Computed values

ZnRhF6 in R-3, (0001) surface, ending in half a plane of Zn over 3 F by DFT-r2SCAN → outward displacement of the outermost Zn atoms relative to the slab centre -2.00 angstrom
CuPt-ordered GaAs$_{0.5}$P$_{0.5}$ by r2SCAN with HSE06 band edges → p-type doping limit above the VBM -0.80 eV, n-type doping limit (E$_{CBM}$ − E$_F$) 0.01 eV
YBO$_2$Te (110) in Cmc2$_1$, no. 36, terminated by Te over Y by DFT-r2SCAN → outward displacement of the outermost Te atoms relative to the slab centre 0.00 angstrom
Ag$_2$CdSnTe$_2$Se$_2$ (010) in Fmm2, no. 42, terminated by CdSnSe$_2$ over Ag$_2$Te$_2$ by r2SCAN+rVV10 → electron work function 5.30 eV
MgGeF$_6$ (01$\bar{1}$2) in R$\bar{3}$, no. 148, terminated by F over 2 F by DFT-r2SCAN → filled surface-state position with respect to the VB maximum 0.81 eV, tensile surface stress τ averaged over in-plane directions 0.3 N/m
Ca$_2$PtO$_4$ (110) in Pbam, no. 55, terminated by Ca over O by DFT-r2SCAN → calculated forbidden gap width at the crystal surface 0.96 eV
ordered Mg$_{0.125}$Zn$_{0.875}$O in Cm, no. 8, O monovacancy, Wyckoff site 2a, (x, y, z) = (0.28, 0, 0.67), atomic chemical potentials minimizing the defect formation energy by r2SCAN with HSE06 band edges (remark: further charges may be stable) → E$_{form}$ (E$_F$ at midgap) 0.33 eV
TlBe$_2$(BO$_3$)F$_2$ (01$\bar{1}$2) in R32, no. 155, terminated by F over Be, from the bulk band edges by DFT-r2SCAN → conduction band minimum below the vacuum level 1.56 eV
CaAgSb in Pnma, no. 62, Ho incorporated on the Ca sublattice, in the growth regime where the defect forms most readily by r2SCAN with HSE06 band edges (remark: further charges may be stable) → E$_{form}$ (E$_F$ at midgap) 0.86 eV
rocksalt YN in Fm$\bar{3}$m, no. 225, N monovacancy, in the growth regime where the defect forms most readily by r2SCAN with HSE06 band edges (remark: further charges may be stable; Its formation energy is below zero at every Fermi level, so either the crystal takes up this defect in bulk, or a competing phase that would limit it isn't listed) → formation energy in the +2 charge state with the Fermi level at the valence band maximum -2.83 eV
Mg$_2$CdSeS$_2$ in Cmc2$_1$, no. 36, Mg monovacancy by DFT-HSE06 → trap level E$_t$ − E$_v$ (2+/4+) 0.16 eV, trap depth E$_c$ − E$_t$ (2+/4+) 3.28 eV, trap level E$_t$ − E$_v$ (0/2+) 1.24 eV, trap depth E$_c$ − E$_t$ (0/2+) 2.20 eV, trap level E$_t$ − E$_v$ (-/0) 1.54 eV, trap depth E$_c$ − E$_t$ (-/0) 1.90 eV
monoclinic ZrO$_2$, Zr vacancy migration, charge state -4 by DFT-r2SCAN (remark: not checked against measurements) → barrier height for a single migration step of 3.44 Å (second-shortest distance) 2.82 eV